crystal & system & functional & remark & result \\
\hline
otherwise unpassivated Ge(001)-(2×1) & reaction H* + H* → H2(g) (recombinative desorption) at neighbouring atoms of two dimers in one row (Ge-H and Ge-H), cell cross-section 2.56 nm² parallel to the surface & r2SCAN+rVV10 & not checked against measurements & reaction energy (to the separated products) 1.01 eV; reaction energy (to the adsorbed products, before desorption) 0.95 eV; desorption energy of the gaseous product 0.06 eV \\
hydroxyl-covered (-111) face of monoclinic-phase HfO2 with 2.3 singly coordinated and 2.3 bridging OH species per nm² & reaction OH* + aniline → NHPh* + H2O, cell footprint 1.31 nm² & ωB97M-V//r2SCAN+rVV10 & not checked against measurements & reaction energy (from the separated reactants to the adsorbed products) -0.96 eV; reaction energy (from the separated reactants to the separated products) 0.16 eV; desorption energy of the gaseous product 1.12 eV \\